First-principles data

We ran rev-vdW-DF2 on an ordered monolayer of the thiol C6H5F9S (R-SH → RS* + H*, R = 1H,1H,2H,2H-perfluorohexyl, H* on a surface anion) on clean Cu$_2$O(111) surface (areal density 1.61 nm⁻², 1-molecule supercell) (remark: this kind of calculation missed its lab check; such changes were mostly too negative; a non-stoichiometric surface may be more stable; includes a rearrangement of the surface) and found that its WF shift vs. uncoated substrate (flat-band vacuum-level step) is -1.05 eV.